First-principles data

With GGA-PBEsol, we obtain for a neutral vacancy on the indium sublattice (V_In) (next to 12 Sr) in Sr7In3O2 in P2/m, #10 (24-site supercell) an average DOS within approximately ±0.4 eV of the Fermi level of 0.400 states/eV per atom.

With rVV10, we obtain for Ru3RhAl4 in P4/mmm, #123 (remark: doubtful) an average DOS within approximately ±0.4 eV of the Fermi level of 0.612 states/eV per atom.

Calculations on iron-site hafnium (Hf_Fe) in L12 Fe3Ge (substituted fraction x = 1/24) with PBEsol+DMFT yield a maximum long-time d-shell magnetic moment in the paramagnetic phase of 1.957 μ_B and a largest instantaneous d-shell moment m_inst of 2.411 μ_B.

Calculations on Ta2RuNiSn2 in I-42d, #122 with MACE-MPA-0 (machine-learned potential) yield a cell volume per atom of 18.8 Å³ per atom.

Calculations on the (11-20) facet of Al4NP3 in R3m, #160 (5.5 Å thick film) with BEEF-vdW yield an ionisation energy of 5.67 eV.

Calculations on the (0 0 1) facet of NaMoF6 in Fm-3m, #225 (4.2 Å thick film) with SCAN+rVV10 yield an ionisation energy of 6.13 eV.

With PET-MAD-S 1.6 (machine-learned potential), we obtain for Pb3MgZnSn3S8 in Cm, #8 a heat of formation of -0.70 eV per atom.

Calculations on neutral fluorine at an interstitial site (F_i) in PbSn5Se6 in C2/m, #12 (36-site supercell) with r²SCAN (remark: doubtful: the cells may differ in a second way, such as a distortion that only some of them made, so their differences needn't come from the stated change) yield a largest host-atom relaxation distance of 0.382 Å.

Calculations on Sb substituting for W in WMo2Se2Te4 in P-6m2 (1 in 4) with GGA-PBEsol (remark: doubtful) yield a total spin moment per cell of 0.000 μ_B and a maximum atom-resolved spin moment of 0.000 μ_B.

With HSE06, we obtain for a neutral Hf vacancy (site 2 of 2) in Hf4ZnInN2 in P-6m2 (32-atom cell) an average DOS within approximately ±0.4 eV of the Fermi level of 0.305 states/eV per atom.

Calculations on the (0001) facet of Mg4PdZn2 in R-3m, #166 (7.2 Å thick film) with r²SCAN (remark: doubtful) yield an average DOS within approximately ±0.2 eV of the Fermi level of 0.335 states/eV per atom.

Calculations on the (0 0 1) facet of Y2FeC2 in C2/m, #12 (16.9 Å thick film) with HSE12s (remark: doubtful) yield an electron work function of 2.27 eV.

With HSE06, we obtain for a neutral vacancy on the oxygen sublattice (V_O) (site 1 of 2) in ScAuOSe in P2_1, #4 (32-site supercell) (remark: doubtful) a theoretical largest Eg near the Fermi energy of 1.163 eV.

With GGA-PBEsol, we obtain for Ti2ZnN in P63/mmc an average DOS within approximately ±0.4 eV of the Fermi level of 0.545 states/eV per atom.

Calculations on Sr2ZnHgO4 in P2/m, #10 with HSE06 yield a density ρ of 5.278 g/cm^3, an average nearest-neighbor distance of 2.021 Å, an average distance between Zn and its 2 nearest neighbours of 1.766 Å and an average distance between Hg and its 2 nearest neighbours of 1.962 Å.

Calculations on a thin film exposing the (010) face of La5FeAg2 (with a thickness of about 12 Å, orientation given in the ordered crystal's own axes) with HSE06 yield a theoretical band gap of 0.00 eV.